{"formula": "intermetallic Co₃Zn", "sg": "P4/mmm, tetragonal", "xc": "SOGGA", "longitudinal speed of sound in a polycrystal [km/s]": 5.856, "transverse speed of sound in a polycrystal [km/s]": 3.090, "elastic Debye temperature [K]": 464.6}
{"formula": "MgAlGaSe₂Te₂", "sg": "C2, monoclinic", "xc": "GGA-PBEsol", "longitudinal speed of sound in a polycrystal [km/s]": 3.516, "transverse speed of sound in a polycrystal [km/s]": 1.946, "elastic Debye temperature [K]": 211.7}
{"formula": "potassium sodium gold carbide K₂NaAu₃C₆", "sg": "C2/m, monoclinic", "xc": "GGA-PBEsol", "longitudinal speed of sound in a polycrystal [km/s]": 3.713, "transverse speed of sound in a polycrystal [km/s]": 2.024, "elastic Debye temperature [K]": 241.7}
{"formula": "Ta2NbGaN", "sg": "Cmc21", "xc": "GGA-PBEsol", "longitudinal speed of sound in a polycrystal [km/s]": 5.455, "transverse speed of sound in a polycrystal [km/s]": 2.892, "elastic Debye temperature [K]": 398.0}
{"formula": "Hf3ZrMo2Si4", "sg": "Amm2", "xc": "GGA-PBEsol", "longitudinal speed of sound in a polycrystal [km/s]": 6.015, "transverse speed of sound in a polycrystal [km/s]": 3.556, "elastic Debye temperature [K]": 461.4}
{"formula": "cesium bismuth fluoride Cs₂BiF₆", "sg": "Fm3̄m, cubic", "xc": "SevenNet-0 (machine-learned potential)", "longitudinal speed of sound in a polycrystal [km/s]": 1.747, "transverse speed of sound in a polycrystal [km/s]": 0.881, "elastic Debye temperature [K]": 100.8}
{"formula": "calcium rhodium fluoride Ca₂RhF₈", "sg": "C2/m, monoclinic", "xc": "GGA-PBEsol", "longitudinal speed of sound in a polycrystal [km/s]": 5.197, "transverse speed of sound in a polycrystal [km/s]": 2.598, "elastic Debye temperature [K]": 365.9}
{"formula": "intermetallic Hf₂Zr₂PtAu₃", "sg": "I4mm, tetragonal", "xc": "GGA-PBEsol", "longitudinal speed of sound in a polycrystal [km/s]": 4.092, "transverse speed of sound in a polycrystal [km/s]": 2.154, "elastic Debye temperature [K]": 269.5}
{"formula": "Li₂AgAsSe₂S₂", "sg": "Fmm2, orthorhombic", "xc": "GGA-PBEsol", "longitudinal speed of sound in a polycrystal [km/s]": 3.654, "transverse speed of sound in a polycrystal [km/s]": 1.696, "elastic Debye temperature [K]": 203.6}
{"formula": "strontium aluminum oxide Sr₃AlO", "sg": "Pm3̄m, cubic", "xc": "SevenNet-l3i5 (machine-learned potential)", "longitudinal speed of sound in a polycrystal [km/s]": 4.302, "transverse speed of sound in a polycrystal [km/s]": 2.421, "elastic Debye temperature [K]": 263.7}
{"formula": "intermetallic Fe₆CoPd₅", "sg": "Immm, orthorhombic", "xc": "GGA-PBEsol", "longitudinal speed of sound in a polycrystal [km/s]": 5.583, "transverse speed of sound in a polycrystal [km/s]": 2.913, "elastic Debye temperature [K]": 414.6}
{"formula": "intermetallic Nb₂Pt₂Ag₅Pd₃", "sg": "Cm, monoclinic", "xc": "GGA-PBEsol", "longitudinal speed of sound in a polycrystal [km/s]": 4.555, "transverse speed of sound in a polycrystal [km/s]": 2.200, "elastic Debye temperature [K]": 293.6}
{"formula": "LiCd₂GaSeS₃", "sg": "Cm, monoclinic", "xc": "GGA-PBEsol", "longitudinal speed of sound in a polycrystal [km/s]": 4.179, "transverse speed of sound in a polycrystal [km/s]": 2.059, "elastic Debye temperature [K]": 241.5}
{"formula": "cesium tantalum bromide Cs₂TaBr₆", "sg": "Fm3̄m, cubic", "xc": "MACE-MPA-0 (machine-learned potential)", "longitudinal speed of sound in a polycrystal [km/s]": 1.819, "transverse speed of sound in a polycrystal [km/s]": 0.978, "elastic Debye temperature [K]": 96.30}
{"formula": "intermetallic MnPt₅", "sg": "C2/m, monoclinic", "xc": "GGA-PBEsol", "remark": "not the ground state", "longitudinal speed of sound in a polycrystal [km/s]": 4.336, "transverse speed of sound in a polycrystal [km/s]": 2.066, "elastic Debye temperature [K]": 282.2}
{"formula": "intermetallic Ta₄Pt₄AlIn₃", "sg": "P4̄3m, cubic", "xc": "GGA-PBEsol", "longitudinal speed of sound in a polycrystal [km/s]": 4.560, "transverse speed of sound in a polycrystal [km/s]": 2.357, "elastic Debye temperature [K]": 292.7}
{"formula": "half-Heusler MnPtSn", "sg": "F4̄3m, cubic", "xc": "PET-OMat-S (machine-learned potential)", "longitudinal speed of sound in a polycrystal [km/s]": 3.709, "transverse speed of sound in a polycrystal [km/s]": 1.508, "elastic Debye temperature [K]": 187.4}
{"formula": "Al₆N₄AsP", "sg": "Cm, monoclinic", "xc": "GGA-PBEsol", "longitudinal speed of sound in a polycrystal [km/s]": 8.582, "transverse speed of sound in a polycrystal [km/s]": 4.750, "elastic Debye temperature [K]": 666.4}
{"formula": "scandium gallium nitride Sc₆Ga₂N", "sg": "Fm3̄m, cubic", "xc": "PET-MAD-S 1.6 (machine-learned potential)", "longitudinal speed of sound in a polycrystal [km/s]": 5.848, "transverse speed of sound in a polycrystal [km/s]": 3.178, "elastic Debye temperature [K]": 396.9}
{"formula": "TiCuNi4", "sg": "R3m", "xc": "GGA-PBEsol", "longitudinal speed of sound in a polycrystal [km/s]": 6.318, "transverse speed of sound in a polycrystal [km/s]": 3.390, "elastic Debye temperature [K]": 499.4}
{"formula": "rubidium cobalt oxide RbCo₃O₆", "sg": "C2/m, monoclinic", "xc": "r²SCAN", "longitudinal speed of sound in a polycrystal [km/s]": 4.989, "transverse speed of sound in a polycrystal [km/s]": 2.480, "elastic Debye temperature [K]": 348.2}
{"formula": "iron cobalt silicide Fe₈Co₂Si", "sg": "C2/m, monoclinic", "xc": "GGA-PBEsol", "longitudinal speed of sound in a polycrystal [km/s]": 6.506, "transverse speed of sound in a polycrystal [km/s]": 3.514, "elastic Debye temperature [K]": 527.5}
{"formula": "InGa₄AlN₃As₃", "sg": "P3, trigonal", "xc": "PET-OMAD-S (machine-learned potential)", "longitudinal speed of sound in a polycrystal [km/s]": 5.150, "transverse speed of sound in a polycrystal [km/s]": 2.642, "elastic Debye temperature [K]": 341.8}
{"formula": "normal spinel Mg2SnO4", "sg": "Fd-3m", "xc": "HSE", "longitudinal speed of sound in a polycrystal [km/s]": 7.297, "transverse speed of sound in a polycrystal [km/s]": 3.926, "elastic Debye temperature [K]": 582.9, "lab value": "longitudinal speed of sound 6.83 km/s (spinel, polycrystal), transverse speed of sound 3.91 km/s (spinel, polycrystal)"}
{"formula": "half-Heusler HfIrAs", "sg": "F4̄3m, cubic", "xc": "r²SCAN", "longitudinal speed of sound in a polycrystal [km/s]": 4.501, "transverse speed of sound in a polycrystal [km/s]": 2.237, "elastic Debye temperature [K]": 281.0}
{"formula": "Nb2Rh2AsP", "sg": "P21/m", "xc": "GGA-PBEsol", "longitudinal speed of sound in a polycrystal [km/s]": 6.108, "transverse speed of sound in a polycrystal [km/s]": 3.029, "elastic Debye temperature [K]": 414.8}
{"formula": "Al₂Ga₄P₅As", "sg": "P1, triclinic", "xc": "r²SCAN", "longitudinal speed of sound in a polycrystal [km/s]": 6.487, "transverse speed of sound in a polycrystal [km/s]": 3.792, "elastic Debye temperature [K]": 455.7}
{"formula": "barium magnesium oxide Ba₃MgO", "sg": "Pm3̄m, cubic", "xc": "SevenNet-0 (machine-learned potential)", "longitudinal speed of sound in a polycrystal [km/s]": 3.493, "transverse speed of sound in a polycrystal [km/s]": 1.694, "elastic Debye temperature [K]": 171.7}
{"formula": "MnAsSe", "sg": "P2₁/c, monoclinic", "xc": "GGA-PBEsol", "longitudinal speed of sound in a polycrystal [km/s]": 5.789, "transverse speed of sound in a polycrystal [km/s]": 3.460, "elastic Debye temperature [K]": 453.6}
{"formula": "vanadium tin oxide VSn₂O₆", "sg": "C2/m, monoclinic", "xc": "r²SCAN", "longitudinal speed of sound in a polycrystal [km/s]": 6.242, "transverse speed of sound in a polycrystal [km/s]": 3.240, "elastic Debye temperature [K]": 474.4}
{"formula": "intermetallic V₂Al₃", "sg": "P4₁32, cubic", "xc": "PET-OMat-S (machine-learned potential)", "longitudinal speed of sound in a polycrystal [km/s]": 7.206, "transverse speed of sound in a polycrystal [km/s]": 3.949, "elastic Debye temperature [K]": 532.5}
{"formula": "intermetallic Fe₅PtPdNi₃", "sg": "Amm2, orthorhombic", "xc": "GGA-PBEsol", "longitudinal speed of sound in a polycrystal [km/s]": 5.714, "transverse speed of sound in a polycrystal [km/s]": 3.085, "elastic Debye temperature [K]": 449.8}